DFT results

## GaPt$_{6}$Fe$_{5}$ (Immm, orthorhombic)
r²SCAN results
total magnetic moment per atom: 1.51 μB per atom

## Nb$_{8}$Sr$_{15}$BaO$_{24}$N$_{8}$ (Cm, monoclinic)
r²SCAN results
total magnetic moment per atom: 0.00 μB per atom

## cuspidine-type Ga$_{2}$Gd$_{4}$O$_{9}$
HSE06 results
remark: the magnetic order is undecided
total magnetic moment per atom: 0.00 μB per atom

## PtSb15Si16Te48 (P1)
r2SCAN+rVV10 results
total magnetic moment per atom: 0.00 μB per atom

## Zr2Mo2C3 (C2/m)
PBEsol results
total magnetic moment per atom: 0.00 μB per atom

## NiGaSn (Cmce)
r²SCAN results
total magnetic moment per atom: 0.00 μB per atom

## A-site-ordered perovskite Mn$_{4}$Cu$_{3}$NdO$_{12}$
r²SCAN results
remark: 4f moments left out; the magnetic order is undecided
total magnetic moment per atom: 0.50 μB per atom

## Mg2SnO4 (Imma)
r2SCAN+rVV10 results
total magnetic moment per atom: 0.00 μB per atom

## SnCaBa$_{4}$Si$_{8}$B$_{4}$O$_{28}$ (Fmm2, orthorhombic)
PBE0 results
total magnetic moment per atom: 0.00 μB per atom

## InSbTe$_{3}$ (P2$_{1}$/m, monoclinic)
r2SCANh results
total magnetic moment per atom: 0.00 μB per atom

## ZnBaOTe (P6$_{3}$mc, hexagonal)
r²SCAN results
total magnetic moment per atom: 0.00 μB per atom

## CuYBaS$_{3}$ (Cmcm, orthorhombic)
r2SCAN+rVV10 results
total magnetic moment per atom: 0.00 μB per atom

## W$_{4}$Sr$_{7}$O$_{19}$ (C2/m, monoclinic)
r2SCAN+rVV10 results
total magnetic moment per atom: 0.00 μB per atom

## Na2Sn2Se3 (I213)
r²SCAN results
total magnetic moment per atom: 0.00 μB per atom

## Pr$_{5}$Si$_{4}$ (P4$_{1}$2$_{1}$2, tetragonal)
r²SCAN results
remark: 4f moments left out
total magnetic moment per atom: 0.22 μB per atom

## FeAsTe (P2$_{1}$/c, monoclinic)
r2SCAN+rVV10 results
total magnetic moment per atom: 0.00 μB per atom

## Sc$_{4}$GeS$_{3}$ (I4/mmm, tetragonal)
r2SCAN+rVV10 results
total magnetic moment per atom: 0.00 μB per atom

## Y$_{5}$Se$_{2}$ (C2/c, monoclinic)
r²SCAN results
total magnetic moment per atom: 0.00 μB per atom

## K5Bi4 (C2/m)
r2SCAN+rVV10 results
total magnetic moment per atom: 0.00 μB per atom

## Co$_{3}$FeGe (Cmcm, orthorhombic)
r²SCAN results
total magnetic moment per atom: 1.51 μB per atom

## GdTlNa$_{2}$Cl$_{6}$ (P2$_{1}$, monoclinic)
r²SCAN results
remark: the magnetic order is undecided
total magnetic moment per atom: 0.70 μB per atom

## half-Heusler BiNiMg (F$\bar{4}$3m, cubic)
r²SCAN results
total magnetic moment per atom: 0.00 μB per atom

## Be8Si8Sb15N (C2)
HSE06 results
total magnetic moment per atom: 0.00 μB per atom

## SnGa$_{7}$Ba$_{2}$ (P$\bar{4}$m2, tetragonal)
r2SCAN+rVV10 results
total magnetic moment per atom: 0.00 μB per atom

## Cu$_{4}$BaAs$_{3}$ (P4/mmm, tetragonal)
r²SCAN results
total magnetic moment per atom: 0.00 μB per atom

## PtSrTeO$_{6}$ (P312, trigonal)
r2SCANh results
total magnetic moment per atom: 0.00 μB per atom

## Sc6Rh2In (Immm)
r²SCAN results
total magnetic moment per atom: 0.04 μB per atom

## KTlSnSe5 (I4/mcm)
r2SCAN+rVV10 results
total magnetic moment per atom: 0.00 μB per atom

## SnIn$_{3}$O$_{6}$ (R$\bar{3}$, rhombohedral)
r²SCAN results
total magnetic moment per atom: 0.00 μB per atom

## BiLiS$_{2}$ (R$\bar{3}$m, rhombohedral)
r2SCAN+rVV10 results
total magnetic moment per atom: 0.00 μB per atom

## AlCuGeTe$_{4}$ (I$\bar{4}$, tetragonal)
HSE06+D3 results
total magnetic moment per atom: 0.00 μB per atom

## CrVO4-type indium phosphate (Cmcm, orthorhombic)
HSEsol results
total magnetic moment per atom: 0.00 μB per atom